Calculated properties

amorphous InGaZnO4 (cooled at 270 K/ps), Ga atom (bonded to 4 O; 3.26 Å from the defect) at an O vacancy holding one H (charge -1; as H on metal; the missing O was bonded to 1 In, 1 Ga and 1 Zn; nearest metals Zn at 1.5 Å, Ga at 2.0 Å, In at 2.8 Å, In at 3.2 Å and Ga at 3.3 Å) by LAK on r²SCAN geometries (remark: such values missed their lab check; a learned potential made the glass; it may ionize in a larger cell; metals trap two of the electrons, and in HSE06 such forms are almost never as stable as charge +1; the sign means little, as η is near 1) → ⁷¹Ga QCC (C_Q) 9.4 MHz